DFT results

We ran r2SCAN on a vacancy of O in wurtzite BeO in P63mc (in its lowest form at each charge) (remark: not checked against measurements) and found that its Ω_rel at q = 0 is -1.8 Å^3, its slope of the defect formation energy versus biaxial strain in the (001) plane (tensile positive) for charge state 0 is 38 meV/% and its dE_f/dε (uniaxial stress ∥ [100], tensile ε > 0, q = 0) is 15 meV/%.

We ran HSE06 on a substitutional magnesium impurity at the silicon site (Mg_Si) in alpha-quartz SiO₂ (most stable geometry for each charge state) (remark: not checked against measurements) and found that its relaxation volume ΔV_rel of the -1 charge state, Fermi energy at the valence band edge is 16.2 Å^3 and its relaxation volume for q = -1, E_F at the CBM is -0.6 Å^3.

We ran r2SCAN on zinc on a lattice site (Zn_Ru) in Ru in No. 194 and found that its relaxation volume in a 216-site supercell is 0.4 Å^3, its shortest defect–Ru distance is 2.67 angstrom and its Bader charge on the Zn point-defect atom is 0.32 e.

We ran HSE06 on a gallium–carbon defect pair (Ga_Si–Cᵢ) in Si (most stable geometry for each charge state) and found that its Ω_rel at q = 0 is 11.0 Å^3, its min. slope of formation energy vs. (001) biaxial tensile strain across orientational variants of the defect, charge 0 is -160 meV/%, its maximum dE_f/dε over defect orientations for biaxial tensile strain in the (001) plane, charge state 0 is 66 meV/%, its lowest slope of formation energy vs. tensile strain among defect orientations, uniaxial stress along [110], charge 0 is -75 meV/% and its strain sensitivity of the defect formation energy under [110] uniaxial tensile stress, signed maximum over orientations (q = 0) is 99 meV/%.

We ran DD-r²SCAN on a vacancy of O next to a vacancy of O in monoclinic ZrO2 in P21/c (in its lowest form at each charge) (remark: not checked against measurements) and found that its relaxation volume ΔV_rel of the +1 charge state, Fermi energy at the valence band edge is -3.2 Å^3 and its relaxation volume for q = +1, E_F at the CBM is -2.9 Å^3.

When interstitial oxygen (Oᵢ) in Rh in No. 225 (energetically preferred site, O with 4 neighboring Rh) is calculated with r2SCAN (remark: rough, from a coarse k-mesh), the defect relaxation volume is 12.1 Å^3.

When a substitutional silver impurity at the aluminum site (Ag_Al) in sapphire (Al₂O₃) (most stable geometry for each charge state) is calculated with HSE06 (remark: not checked against measurements), the relaxation volume ΔV_rel of the -2 charge state, Fermi energy at the valence band edge is 15.2 Å^3, the relaxation volume for q = -2, E_F at the CBM is -1.3 Å^3, the dE_f/dε_∥ ((001) biaxial strain, tension positive, charge state -2, E_F = E_VBM) is -615 meV/% and the formation energy change per unit tensile strain under [100] uniaxial stress, q = -2, E_F at the valence band maximum is -216 meV/%.

When an aluminum–hydrogen defect pair (Al_Si–Hᵢ) in beta-Si₃N₄ (most stable geometry for each charge state) is calculated with HSE06 (remark: not checked against measurements), the Ω_rel at q = 0 is 6.1 Å^3, the slope of the defect formation energy versus biaxial strain in the (001) plane (tensile positive) for charge state 0 is -145 meV/%, the lowest slope of formation energy vs. tensile strain among defect orientations, uniaxial stress along [100], charge 0 is -55 meV/% and the strain sensitivity of the defect formation energy under [100] uniaxial tensile stress, signed maximum over orientations (q = 0) is -21 meV/%.

When a vacancy of Ga next to a vacancy of N in wurtzite GaN in P63mc (in its lowest form at each charge) is calculated with r2SCAN (remark: not checked against measurements), the relaxation volume ΔV_rel of the -1 charge state, Fermi energy at the valence band edge is -2.5 Å^3, the relaxation volume for q = -1, E_F at the CBM is -8.3 Å^3, the dE_f/dε_∥ ((001) biaxial strain, tension positive, charge state -1, E_F = E_VBM) is 70 meV/%, the lowest slope of formation energy vs. tensile strain among defect orientations, uniaxial stress along [100], charge -1, Fermi level at the valence band maximum is -3 meV/% and the maximum strain derivative of the defect formation energy over orientations, uniaxial tension along [100], charge state -1, Fermi level at the VBM is 72 meV/%.

We ran RPBE on interstitial F in Al in Fm-3m (in the lowest form on its migration path) (remark: the same calculation in PBEsol missed its lab check) and found that its defect relaxation volume is 14.9 Å^3.

We ran HSEsol on a substitutional zinc impurity at the silicon site (Zn_Si) in sinoite (Si₂N₂O) (most stable geometry for each charge state) (remark: not checked against measurements) and found that its relaxation volume ΔV_rel of the -1 charge state, Fermi energy at the valence band edge is 11.1 Å^3 and its relaxation volume for q = -1, E_F at the CBM is 1.7 Å^3.

We ran r2SCAN on a substitutional gallium impurity at the silicon site (Ga_Si) in CoSi in No. 198 and found that its relaxation volume in a 216-site supercell is 3.1 Å^3, its shortest defect–Co distance is 2.36 angstrom and its Bader charge on the Ga point-defect atom is 0.43 e.

When a substitutional silver impurity at the cobalt site (Ag_Co) in CoSi₂ in No. 225 is calculated with r2SCAN, the relaxation volume in a 192-site supercell is 12.1 Å^3, the shortest defect–Si distance is 2.50 angstrom and the Bader charge on the Ag point-defect atom is -0.96 e.

We ran RPBE on interstitial fluorine (Fᵢ) in TiN (in the lowest-energy configuration along its migration path) (remark: not checked against measurements) and found that its defect relaxation volume is 13.9 Å^3.

When a substitutional iron impurity at the titanium site (Fe_Ti) in TiSi₂ in No. 70 (a < b < c axis setting) is calculated with r2SCAN (remark: it's magnetic in only some functionals), the relaxation volume in a 192-site supercell is -6.6 Å^3, the shortest defect–Si distance is 2.49 angstrom, the Bader charge on the Fe point-defect atom is 0.14 e and the μ_Fe of the defect atom (local, > 0 if aligned with the cell moment) is 2.02 μ_B.

When W on In's site next to a vacancy of Ga in InGaZnO4 in P2/m (with its cations ordered, in its lowest form at each charge) is calculated with HSEsol (remark: not checked against measurements), the relaxation volume ΔV_rel of the +2 charge state, Fermi energy at the valence band edge is 4.1 Å^3 and the relaxation volume for q = +2, E_F at the CBM is 11.4 Å^3.

When interstitial beryllium (Beᵢ) in bixbyite In₂O₃ (in the lowest-energy configuration along its migration path) is calculated with PBEsol (remark: a rival form or path lies close; not checked against measurements), the relaxation volume ΔV_rel of the +2 charge state, Fermi energy at the valence band edge is 11.9 Å^3 and the relaxation volume for q = +2, E_F at the CBM is 22.5 Å^3.

We ran HSE06 on O on N's site next to O on N's site in wurtzite AlN in P63mc (in its lowest form at each charge) (remark: not checked against measurements) and found that its Ω_rel at q = 0 is 5.2 Å^3, its slope of the defect formation energy versus biaxial strain in the (001) plane (tensile positive) for charge state 0 is -119 meV/%, its lowest slope of formation energy vs. tensile strain among defect orientations, uniaxial stress along [100], charge 0 is -127 meV/% and its strain sensitivity of the defect formation energy under [100] uniaxial tensile stress, signed maximum over orientations (q = 0) is 31 meV/%.

When a fluorine–vacancy defect pair (F_O–Va_Zn) in ZnO (most stable geometry for each charge state) is calculated with DD-r²SCAN (remark: not checked against measurements), the relaxation volume ΔV_rel of the -1 charge state, Fermi energy at the valence band edge is 2.7 Å^3, the relaxation volume for q = -1, E_F at the CBM is 0.3 Å^3, the dE_f/dε_∥ ((001) biaxial strain, tension positive, charge state -1, E_F = E_VBM) is -40 meV/%, the lowest slope of formation energy vs. tensile strain among defect orientations, uniaxial stress along [100], charge -1, Fermi level at the valence band maximum is -14 meV/% and the maximum strain derivative of the defect formation energy over orientations, uniaxial tension along [100], charge state -1, Fermi level at the VBM is -5 meV/%.

We ran r2SCAN on interstitial fluorine (Fᵢ) in W in No. 229 (energetically preferred site, F with 4 neighboring W) (remark: rough, from a coarse k-mesh) and found that its defect relaxation volume is 11.0 Å^3.

When a substitutional gallium impurity at the aluminum site (Ga_Al) in β-NiAl is calculated with RPBE (remark: not checked against measurements), the defect relaxation volume is 0.7 Å^3, the rate of change of formation energy with (001) in-plane biaxial tensile strain is -4 meV/% and the strain derivative of the defect formation energy under uniaxial tension along [100] is -1 meV/%.

When interstitial nitrogen (Nᵢ) in ZrSi₂ in No. 63 is calculated with r2SCAN (remark: another form has nearly the same energy), the relaxation volume in a 216-site supercell is 10.9 Å^3, the shortest defect–Si distance is 1.75 angstrom and the Bader charge on the N point-defect atom is -2.22 e.

We ran r2SCAN on a substitutional platinum impurity at the silicon site (Pt_Si) in 4H-SiC (most stable geometry for each charge state) (remark: the spin is unsure; not checked against measurements) and found that its Ω_rel at q = 0 is 7.0 Å^3, its slope of the defect formation energy versus biaxial strain in the (001) plane (tensile positive) for charge state 0 is -148 meV/%, its lowest slope of formation energy vs. tensile strain among defect orientations, uniaxial stress along [100], charge 0 is -104 meV/% and its strain sensitivity of the defect formation energy under [100] uniaxial tensile stress, signed maximum over orientations (q = 0) is -37 meV/%.

We ran DD-r²SCAN on an oxygen divacancy (Va_O–Va_O) in MgO (most stable geometry for each charge state) (remark: not checked against measurements) and found that its Ω_rel at q = 0 is 4.0 Å^3, its min. slope of formation energy vs. (001) biaxial tensile strain across orientational variants of the defect, charge 0 is -65 meV/%, its maximum dE_f/dε over defect orientations for biaxial tensile strain in the (001) plane, charge state 0 is -60 meV/%, its lowest slope of formation energy vs. tensile strain among defect orientations, uniaxial stress along [110], charge 0 is -30 meV/% and its strain sensitivity of the defect formation energy under [110] uniaxial tensile stress, signed maximum over orientations (q = 0) is -28 meV/%.

We ran PBEsol on Mn on Ta's site in theta-TaN in P-6m2 (remark: not checked against measurements) and found that its defect relaxation volume is -2.9 Å^3, its on-site magnetic moment of the solute is 2.6 μ_B, its difference in total spin moment between the defective and perfect supercells, M(defect) − M(perfect) is 2.1 μ_B, its rate of change of formation energy with (001) in-plane biaxial tensile strain is 59 meV/% and its strain derivative of the defect formation energy under uniaxial tension along [100] is 21 meV/%.

When a substitutional zirconium impurity at the hafnium site (Zr_Hf) in ferroelectric orthorhombic HfO₂ (most stable geometry for each charge state) is calculated with DD-r²SCAN (remark: not checked against measurements), the Ω_rel at q = 0 is 0.6 Å^3, the slope of the defect formation energy versus biaxial strain in the (001) plane (tensile positive) for charge state 0 is -13 meV/% and the dE_f/dε (uniaxial stress ∥ [100], tensile ε > 0, q = 0) is -4 meV/%.

We ran HSE06 on N on O's site next to a vacancy of O in beta-Ga2O3 in C2/m (in its lowest form at each charge) (remark: not checked against measurements) and found that its relaxation volume ΔV_rel of the +1 charge state, Fermi energy at the valence band edge is 7.3 Å^3, its relaxation volume for q = +1, E_F at the CBM is 14.7 Å^3, its dE_f/dε_∥ ((001) biaxial strain, tension positive, charge state +1, E_F = E_VBM) is -71 meV/% and its formation energy change per unit tensile strain under [100] uniaxial stress, q = +1, E_F at the valence band maximum is -4 meV/%.

We ran DD-r²SCAN on F on O's site next to a vacancy of O in HfSiO4 in I41/amd (in the lowest form on its migration path) (remark: a rival form or path lies close; not checked against measurements) and found that its relaxation volume ΔV_rel of the +1 charge state, Fermi energy at the valence band edge is -2.8 Å^3 and its relaxation volume for q = +1, E_F at the CBM is 1.1 Å^3.

We ran HSE06 on a substitutional gold impurity at the hafnium site (Au_Hf) in ordered Hf₀.₅Zr₀.₅O₂ in No. 7 (chemically ordered alloy, most stable configuration at every charge state) (remark: not checked against measurements) and found that its Ω_rel at q = 0 is 1.4 Å^3.

When vanadium (V, which isn't a vacancy) on C's site in C in Fd-3m (in its lowest form at each charge) is calculated with r2SCAN, the Ω_rel at q = 0 is 11.0 Å^3, the min. slope of formation energy vs. (001) biaxial tensile strain across orientational variants of the defect, charge 0 is -582 meV/%, the maximum dE_f/dε over defect orientations for biaxial tensile strain in the (001) plane, charge state 0 is -496 meV/%, the lowest slope of formation energy vs. tensile strain among defect orientations, uniaxial stress along [110], charge 0 is -287 meV/% and the strain sensitivity of the defect formation energy under [110] uniaxial tensile stress, signed maximum over orientations (q = 0) is -245 meV/%.

We ran r2SCAN on off-center Cl on Os's site in OsSi in Pm-3m and found that its relaxation volume in a 216-site supercell is 7.8 Å^3, its shortest defect–Os distance is 2.34 angstrom, its displacement of the Cl defect atom from its site center is 0.77 angstrom and its Bader charge on the Cl point-defect atom is -0.98 e.

We ran DD-r²SCAN on a vacant aluminum site (Va_Al) in AlAs (most stable geometry for each charge state) (remark: the spin is unsure; not checked against measurements) and found that its relaxation volume ΔV_rel of the -1 charge state, Fermi energy at the valence band edge is -6.3 Å^3, its relaxation volume for q = -1, E_F at the CBM is -3.4 Å^3, its biaxial strain coefficient of the defect formation energy ((001) plane, tensile positive), lowest value over all orientations, charge state -1, Fermi energy at the valence-band edge is 0 meV/%, its maximum dE_f/dε over defect orientations for biaxial tensile strain in the (001) plane, q = -1, E_F at the VBM is 48 meV/%, its lowest slope of formation energy vs. tensile strain among defect orientations, uniaxial stress along [110], charge -1, Fermi level at the valence band maximum is -25 meV/% and its maximum strain derivative of the defect formation energy over orientations, uniaxial tension along [110], charge state -1, Fermi level at the VBM is 25 meV/%.